bare Ru(0001), tricarbonyl(1,3-cyclohexadiene)ruthenium adsorbed, 1.01 nm² cell / r²SCAN+rVV10 / change in the cell's dipole moment on adsorption (positive if its positive end points outward) 0.52 e Å / change in work function on adsorption -0.96 eV / zero-point correction to the adsorption energy -0.05 eV / harmonic entropy of adsorption (250 °C, 1 bar) -247 J/(mol K)
amorphous Si₃N₄ with 4.3 NH₂ and 4.3 NH per 100 Å² of surface, H2O adsorbed on a full inhibitor layer of trichloro(propyl)silane (bound by Si(nPr)Cl3 + H* → SiC3H7Cl2* + HCl; 2.6 per nm²), in-plane cell area 1.16 nm² / r²SCAN+rVV10 (remark: one patch of a glass that a learned potential made; the slab has a lower form) / change in the cell's dipole moment on adsorption (positive if its positive end points outward) -0.15 e Å / zero-point correction to the adsorption energy 0.07 eV / harmonic entropy of adsorption (250 °C, 1 bar) -124 J/(mol K)
amorphous HfO2 with 6.7 OH per nm², GeH4 adsorbed, 1.19 nm² cell / r²SCAN+rVV10 (remark: one patch of a glass that a learned potential made) / change in the cell's dipole moment on adsorption (positive if its positive end points outward) 0.02 e Å / zero-point correction to the adsorption energy 0.03 eV / harmonic entropy of adsorption (250 °C, 1 bar) -110 J/(mol K)
methylated a-SiO₂ representing SiOCH, with surface densities of 2.8 nm⁻² for Si-CH₃ and 1.4 nm⁻² for OH, hexamethyldisilazane adsorbed, in-plane cell area 1.45 nm² / r²SCAN+rVV10 (remark: one patch of a glass that a learned potential made; the slab may have a lower form) / change in the cell's dipole moment on adsorption (positive if its positive end points outward) 0.11 e Å / zero-point correction to the adsorption energy 0.06 eV / harmonic entropy of adsorption (250 °C, 1 bar) -206 J/(mol K)
clean W(110) surface, aniline adsorbed, in-plane cell area 1.13 nm² / r²SCAN+rVV10 / change in the cell's dipole moment on adsorption (positive if its positive end points outward) 0.80 e Å / change in work function on adsorption -1.30 eV / zero-point correction to the adsorption energy -0.07 eV / harmonic entropy of adsorption (250 °C, 1 bar) -217 J/(mol K)
clean TiN (100) facet, tricarbonyl(cycloheptatriene)molybdenum adsorbed, in-plane cell area 1.16 nm² / r²SCAN+rVV10 (remark: the adsorbed molecule has a nearly broken bond) / change in the cell's dipole moment on adsorption (positive if its positive end points outward) -0.80 e Å / change in work function on adsorption 1.21 eV / zero-point correction to the adsorption energy -0.04 eV / harmonic entropy of adsorption (250 °C, 1 bar) -219 J/(mol K)
bare Si(100) in the p(2×2) buckled-dimer reconstruction, PH3 adsorbed, in-plane cell area 1.18 nm² / r²SCAN+rVV10 / change in the cell's dipole moment on adsorption (positive if its positive end points outward) 0.50 e Å / zero-point correction to the adsorption energy 0.09 eV / harmonic entropy of adsorption (250 °C, 1 bar) -139 J/(mol K)
clean Mo(110) surface, tetrakis(dimethylamido)zirconium adsorbed, in-plane cell area 1.12 nm² / r²SCAN+rVV10 (remark: crowded by its periodic images) / change in the cell's dipole moment on adsorption (positive if its positive end points outward) 1.03 e Å / change in work function on adsorption -1.70 eV / zero-point correction to the adsorption energy 0.02 eV / harmonic entropy of adsorption (250 °C, 1 bar) -298 J/(mol K)
clean Cu(111) surface, trihydrido(trimethylamine)aluminium adsorbed, in-plane cell area 0.88 nm² / r²SCAN+rVV10 / change in the cell's dipole moment on adsorption (positive if its positive end points outward) 0.94 e Å / change in work function on adsorption -1.93 eV / zero-point correction to the adsorption energy 0.01 eV / harmonic entropy of adsorption (250 °C, 1 bar) -170 J/(mol K)
bare Pt(111), tricarbonyl(2,3-dimethylbutadiene)ruthenium adsorbed, 1.07 nm² cell / r²SCAN+rVV10 (remark: its electronic state is in doubt; the adsorbed molecule has a nearly broken bond) / change in the cell's dipole moment on adsorption (positive if its positive end points outward) 0.82 e Å / change in work function on adsorption -1.38 eV / zero-point correction to the adsorption energy 0.00 eV / harmonic entropy of adsorption (250 °C, 1 bar) -231 J/(mol K)
a-Al₂O₃ slab with 7.2 surface OH per nm², TiCl4 adsorbed, in-plane cell area 1.11 nm² / r²SCAN+rVV10 (remark: one patch of a glass that a learned potential made; the slab has a lower form) / change in the cell's dipole moment on adsorption (positive if its positive end points outward) -0.45 e Å / zero-point correction to the adsorption energy 0.05 eV / harmonic entropy of adsorption (250 °C, 1 bar) -188 J/(mol K)
Cu native-oxide surrogate, Cu₂O(100) with 5.6 bridging OH per square nanometer, TiCl4 adsorbed, in-plane cell area 1.43 nm² / r²SCAN+rVV10 (remark: includes a rearrangement of the surface) / change in the cell's dipole moment on adsorption (positive if its positive end points outward) -0.71 e Å / zero-point correction to the adsorption energy 0.00 eV / harmonic entropy of adsorption (250 °C, 1 bar) -164 J/(mol K)